{"formula": "AgAu5Se3", "sg": "C2/m", "xc": "r2SCAN+rVV10", "net magnetization [μ_B/atom]": 0.0}
{"formula": "Mn₃O₆W", "sg": "R3̄", "xc": "r2SCAN+U", "remark": "the magnetic order is undecided", "net magnetization [μ_B/atom]": 0.5}
{"formula": "GeLiMn₂", "sg": "Fm3̄m", "xc": "r²SCAN", "net magnetization [μ_B/atom]": 0.0}
{"formula": "AuHfO₅Sc", "sg": "P2₁", "xc": "r²SCAN", "net magnetization [μ_B/atom]": 0.0}
{"formula": "Fe3H", "sg": "P4/nmm", "xc": "r²SCAN", "net magnetization [μ_B/atom]": 1.9}
{"formula": "CoN₄TaZn₃", "sg": "Pm", "xc": "r²SCAN", "remark": "the magnetic order is undecided", "net magnetization [μ_B/atom]": 0.1}
{"formula": "CaSn(CO3)2", "sg": "P21/c", "xc": "r²SCAN", "net magnetization [μ_B/atom]": 0.0}
{"formula": "Ba₂Si₇Sr₃", "sg": "P6̄2m", "xc": "r²SCAN", "net magnetization [μ_B/atom]": 0.0}
{"formula": "F₄Zr", "sg": "Cmcm", "xc": "r2SCAN+rVV10", "net magnetization [μ_B/atom]": 0.0}
{"formula": "GeRh₂V", "sg": "I4/mmm", "xc": "r²SCAN", "remark": "the magnetic order is undecided", "net magnetization [μ_B/atom]": 0.3}
{"formula": "In₅Se₆", "sg": "C2/m", "xc": "r2SCAN+rVV10", "net magnetization [μ_B/atom]": 0.0}
{"formula": "Al₂HfNd", "sg": "Pbcm", "xc": "r²SCAN", "remark": "4f moments left out; the magnetic order is undecided", "net magnetization [μ_B/atom]": 0.1}
{"formula": "KLaSi", "sg": "Pnma", "xc": "r²SCAN", "net magnetization [μ_B/atom]": 0.0}
{"formula": "CaOPbSr₂", "sg": "P4/mmm", "xc": "r²SCAN", "net magnetization [μ_B/atom]": 0.0}
{"formula": "BiMnSi₂", "sg": "C2/m", "xc": "r2SCAN+rVV10", "net magnetization [μ_B/atom]": 0.0}
{"formula": "CrTaTi", "sg": "C2", "xc": "r²SCAN", "net magnetization [μ_B/atom]": 0.0}
{"formula": "CP₂Sr₂Y₂", "sg": "Cc", "xc": "r²SCAN", "net magnetization [μ_B/atom]": 0.0}
{"formula": "Bi₂CdMg₂", "sg": "P2/m", "xc": "r2SCAN+rVV10", "net magnetization [μ_B/atom]": 0.0}
{"formula": "ZrTiVO6", "sg": "P21/c", "xc": "r2SCAN+U", "net magnetization [μ_B/atom]": 0.0}
{"formula": "Bi2O3", "sg": "Pc", "xc": "r²SCAN", "net magnetization [μ_B/atom]": 0.0}
{"formula": "ZrPdB", "sg": "P321", "xc": "r²SCAN", "net magnetization [μ_B/atom]": 0.0}
{"formula": "Ni₄SiSr", "sg": "Pnma", "xc": "r²SCAN", "remark": "the magnetic order is undecided", "net magnetization [μ_B/atom]": 0.2}
{"formula": "Au₂CMoO₆", "sg": "I4/mcm", "xc": "r2SCAN+rVV10", "net magnetization [μ_B/atom]": 0.0}
{"formula": "AlHfMg", "sg": "Pmmn", "xc": "r²SCAN", "net magnetization [μ_B/atom]": 0.0}
{"formula": "LiMnO₄Rh", "sg": "P4₁22", "xc": "r2SCAN+U", "net magnetization [μ_B/atom]": 0.0}
{"formula": "Al₆LiMnRh₄", "sg": "P3̄m1", "xc": "r²SCAN", "net magnetization [μ_B/atom]": 0.0}
{"formula": "Ta4Ge", "sg": "P1", "xc": "r²SCAN", "net magnetization [μ_B/atom]": 0.0}
{"formula": "Mn₂O₅Si", "sg": "P1̄", "xc": "r2SCAN+U", "net magnetization [μ_B/atom]": 0.0}
{"formula": "Ba₄Mn₂O₁₁SnTi", "sg": "P4₂/mmc", "xc": "r²SCAN", "net magnetization [μ_B/atom]": 0.0}
{"formula": "SnIr2O7", "sg": "P21/c", "xc": "HSE06+D3", "net magnetization [μ_B/atom]": 0.0}
{"formula": "Fe₂ScSi₂Y", "sg": "P4/nmm", "xc": "r²SCAN", "net magnetization [μ_B/atom]": 0.0}
{"formula": "C₃Zr₄", "sg": "Pm3̄m", "xc": "r²SCAN", "net magnetization [μ_B/atom]": 0.0}